monoclinic RuSbAs (space group P2<sub>1</sub>/c), (1 1 0) face, slab thickness = 12.4 Å
functional: LDA
remark: doubtful: it includes the strain energy of another functional's geometry
surface energy per unit area: 1.8 J/m²

monoclinic Y<sub>4</sub>Ga<sub>2</sub>O (space group P2<sub>1</sub>/m)
functional: r2SCAN
mass density: 4.968 g cm⁻³
mean nearest-neighbor separation: 2.417 Å
unit-cell edge length a: 6.375 Å
b-axis lattice constant: 6.754 Å
lattice parameter c: 8.398 Å
β (conventional cell): 109.1 degrees

orthorhombic Ce<sub>2</sub>Co<sub>3</sub>IrB<sub>4</sub>C<sub>2</sub> (space group C222)
functional: r2SCAN
mass density: 8.745 g cm⁻³
mean nearest-neighbor separation: 1.886 Å
unit-cell edge length a: 5.171 Å
b-axis lattice constant: 10.17 Å
lattice parameter c: 5.175 Å
average distance d<sub>avg</sub> from Ir to the 4 nearest atoms: 2.140 Å

trigonal CaScPt<sub>2</sub>Ga<sub>2</sub> (space group P-3m1), (11-20) face, slab thickness = 8.7 Å
functional: HSE06
remark: doubtful: it includes the strain energy of another functional's geometry
surface energy per unit area: 1.4 J/m²